First-principles data

## ordered AlSb0.125As0.875 (space group F-43m, no. 216), O_i, an ordered alloy
DD-RSH-CAM results
remark: a lower state may be missing; a further charge may be stable; this method missed its lab check
lowest stable defect charge state: -2 e

## Si2CN4 (space group Aea2, no. 41), Ir_Si
HSE06 results
remark: the carriers may be the host's own; a charge may not be stable
lowest stable defect charge state: -4 e